First-principles data

- AlB3P4 (space group P-43m, #215): LAK formation energy referenced to the F-43m phases of BP and AlP 276.7 meV/atom
- Cu7AuAg4Sn4 (space group P-43m): PET-OMat-S (machine-learned potential) (remark: doubtful: the cell and its end members may not have kept one structure) formation energy referenced to the Fm-3m phases of Cu2AgSn and Au2AgSn 10.24 meV/atom
- Ga4TeSe2S (space group P3m1), neutral H interstitial, 32-atom cell: PBE+D3(BJ) (remark: doubtful) total spin moment m_s of the cell 0.445 Bohr magnetons, largest on-site spin moment 0.017 Bohr magnetons
- Mo3Se4Te2, two-dimensional crystal: HSEsol calculated electronic band gap 1.92 eV
- tetragonal WSi2 (space group I4/mmm), (001) surface, 11.7 Å film: DFT (PBE) mean nearest-neighbour distance 2.574 Å, film thickness measured between the outermost atomic centers 10.35 Å, minimum atomic pair distance r_min 2.547 Å
- fcc aluminum: DFT (PBE) K_0 77 GPa; vs expt.: bulk modulus = 76 GPa (fcc)
- ordered Ta0.5Nb0.5N (space group Pmm2, #25): PW91 (remark: doubtful: the average over energy may be far from the value at the Fermi level itself, and can even change the other way) average DOS within approximately ±0.4 eV of the Fermi level 0.091 states/eV per atom
- CIr4 (space group Pm-3m, #221): DFT (PBE) average DOS within approximately ±0.4 eV of the Fermi level 1.206 states/eV per atom
- As2BeGe (space group P3m1, #156): DFT (PBE) average DOS within approximately ±0.4 eV of the Fermi level 0.060 states/eV per atom
- CuPt-type In0.5Al0.5P, neutral aluminum monovacancy, 28-atom cell, from the pure elements: DFT-LDA (remark: doubtful: it includes the strain energy of another functional's geometry) E_form 4.09 eV
- Hg2Zn3SeTe4 (space group Imm2), (010) surface, 4.3 Å film: DFT-LDA mean nearest-neighbour distance 2.551 Å, film thickness measured between the outermost atomic centers 3.059 Å, minimum atomic pair distance r_min 2.450 Å
- NbSSe3W (space group P3m1, #156), neutral tungsten self-interstitial, 24-atom cell, from the pure elements: PET-OMat-S (machine-learned potential) (remark: doubtful: it includes the strain energy of another functional's geometry) E_form 2.42 eV
- δ-MoN (space group P63mc), neutral C interstitial, 32-atom cell, Mo-rich: revPBE (remark: doubtful: it includes the strain energy of another functional's geometry) E_form 3.90 eV
- As2HfNi4, (001) surface slab, about 8 Å thick (on the ordered crystal's own axes): r²SCAN+rVV10 average DOS within approximately ±0.2 eV of the Fermi level 0.786 states/eV per atom
- MoS2Se2W (space group P3m1, #156), niobium incorporated on the tungsten sublattice, 1 in 4: DFT-LDA (remark: doubtful: it includes the strain energy of another functional's geometry) substitution energy -0.83 eV
- WMoS4 (space group Pmma), sheet, 3 layers: PBE+D3(BJ) E_vac − E_VBM 5.22 eV
- BaHfO6SrZr (space group I-4, #82), (100) facet, 5.9 Å film: MACE-MPA-0 (machine-learned potential) surface energy per unit area 0.90 J m⁻²
- GaGdMg (space group P-62m, #189), (10-10) facet, 6.3 Å film: r2SCAN meta-GGA net spin moment 2.65 μB/atom
- face-centered cubic platinum, (111) facet, 20.5 Å film: DFT (PBEsol) average DOS within approximately ±0.2 eV of the Fermi level 1.848 states/eV per atom
- NbO4Ti (space group Cmmm, #65), (100) facet, 13.2 Å film: DFT (PBE) work function 4.81 eV
- Cd2MgO4Zn (space group Cmc21, #36): AM05 m_e* 0.15 m_0
- GaSiTi2 (space group Pmc21, #26), (010) facet, 10.2 Å film: DFT (PBE) average DOS within approximately ±0.2 eV of the Fermi level 1.088 states/eV per atom
- Co3NiSi8 (space group Pmmm), neutral Si vacancy (next to 2 Co and 2 Ni), 24-atom cell, from the pure elements: PET-OMat-S (machine-learned potential) E_form 1.78 eV
- CoNi3Si8 (space group Pmmm, #47), neutral nickel self-interstitial, 24-atom cell, from the pure elements: SevenNet-l3i5 (machine-learned potential) E_form 0.17 eV